{"compound": "amorphous oxide of In and Zn in the atomic ratio 1:2", "system": "Zn atom (bonded to 5 O; 3.94 Å from the defect) at an O vacancy holding two H (charge 0; as two H on metals; the missing O was bonded to 1 In and 3 Zn; nearest metals Zn at 1.9 Å, Zn at 2.0 Å, In at 2.1 Å, Zn at 2.7 Å and Zn at 2.9 Å)", "method": "LAK on r2SCAN geometries", "remark": "such values missed their lab check; a learned potential made the glass; the sign means little, as η is near 1", "electric quadrupole interaction constant C_Q(⁶⁷Zn) [MHz]": 8.1}
{"compound": "cyclo[C(CH2O)CHCHCHCH]* → cyclo[C(CH2)CHCHCHCH]* + O* on Ir(100)", "method": "optB88-vdW//rev-vdW-DF2", "remark": "not checked against measurements", "energy change of the surface reaction, each species adsorbed on its own [eV]": -0.26}
{"compound": "ZrSiO4", "space_group": "I41/amd", "system": "N on O's site next to P on Si's site, charge -2, atom: P with 1 N at 1.57 Å, 2 O at 1.63 Å and 1 Si at 2.30 Å, part of the defect", "method": "r2SCAN ΔSCF", "remark": "such values missed their lab check, which had only other elements", "P 2p core-level binding energy shift relative to substitutional P on the Si site in charge state +1 [eV]": -4.00, "initial-state component of the P 2p XPS chemical shift, referenced to phosphorus substituting for silicon in the +1 charge state [eV]": -3.41, "final-state relaxation contribution to the P 2p BE shift (reference: P on the Si sublattice at charge +1) [eV]": -0.59}
{"compound": "Ga vacancy near the interface between Al2SiO5 and GaN(0001)", "system": "4.1 Å into the GaN from interface 2, the N face, (000-1), of GaN against Al2SiO5, at a site bonded to 4 N", "method": "HSE06", "remark": "one site in one model; shallow levels aren't counted; a nearby site is lower; a lower state of another sort isn't counted; the defect moves or rebonds away from this site; includes a wider rearrangement of the stack", "preferred charge state in the p-type limit (Fermi level at the GaN VBM) [e]": 4, "stable charge state for the Fermi level at the GaN conduction band minimum [e]": -3}
{"compound": "bare θ-TaN(0001), ending in Ta", "system": "surface Ta atom (bonded to 3 N, and to N of the adsorbate; 0.1 Å above the adsorbate-free surface's top heavy atom) beside reacted SiMe2(NMe2)2 (split into C4H12NSi (on Ta) and C2H6N (on Ta)), coverage 1.12 per nm²", "method": "r2SCAN on r2SCAN+rVV10 geometries", "remark": "the surface is metastable, as it has a lower form; other products may be lower", "initial-state Bader charge of Ta (no core hole) [e]": 1.02, "Bader charge on Ta in the core-hole state, including the charge of the hole [e]": 0.37}
{"compound": "tellurobismuthite (Bi2Te3)", "system": "palladium substitutional on bismuth", "method": "DD-RSH-CAM", "nearest-neighbour Pd–Te distance, charge state +1 [Å]": 2.71, "Δr(Pd) from the lattice site, q = +1 [Å]": 0.36, "nearest-neighbour Pd–Te distance, charge state 0 [Å]": 2.70, "Δr(Pd) from the lattice site, q = 0 [Å]": 0.30, "nearest-neighbour Pd–Te distance, charge state -1 [Å]": 2.68, "Δr(Pd) from the lattice site, q = -1 [Å]": 0.28}
{"compound": "Br-Ge(100) surface (2×1, 1 Br on each dimer atom)", "system": "etch step (*Ge)GeBr3 + Cl2(g) → *GeCl + GeBr3Cl(g) (Cl2 breaking the last Ge-Ge back bond; once the site has reacted with 2 Br2), 1.28 nm² cell", "method": "HSE06-D3(BJ)//r2SCAN+rVV10", "remark": "includes the strain of a crowded layer; its k-points omit Γ, so the gap may be too wide", "calculated gap between the highest occupied and lowest unoccupied levels of the thin slab before reaction, including surface states [eV]": 1.45, "slab HOMO energy vs. vacuum before the reaction step [eV]": -6.49, "E_LUMO (slab, before reaction, vs. vacuum) [eV]": -5.04}
{"compound": "HfZrO4", "space_group": "No. 7", "system": "nitrogen at an interstitial site, net spin 0 μB at charge +3 and 1 μB at charge +2, in a metastable form at charge +3", "method": "DD-r2SCAN", "remark": "the host also self-traps holes; such values missed their lab check", "vertical photoionization energy for hole emission from charge state +3 [eV]": 2.79}